crystal  space group  method  net spin moment [μB per atom]  measured
NbVF₇  R3, No. 146  r2SCAN+U  0.33  -
Eu2CuS3  Cmcm  GGA-PBE  2.17  -
SrCoO2F  Pmmm  r2SCAN+U  0.00  -
Ni₄Be₂BiTe  P4/nmm, No. 129  r2SCAN+rVV10  0.00  -
iron(III) oxide  P3₁21, No. 152  r2SCAN+U  0.00  Fe2O3 (γ): saturation moment per atom = 0.46 μB
Gd₃Pd₄Au₂In₃  I4/mmm, No. 139  r²SCAN  0.00  -
Ca₅Au₃  I4/mcm, No. 140  r²SCAN  0.00  -
Sn₃Ir₂Te₃  R3̄, No. 148  r²SCAN  0.00  -
A15 Mo3Si  Pm-3n  GGA-PBE  0.00  -
LuScAs  P4/nmm, No. 129  GGA-PBE  0.08  -
KAgSe₂  Pmmm, No. 47  r²SCAN  0.00  -
Ba₂SrAg₃P₃  P6̄2m, No. 189  HSEsol  0.00  -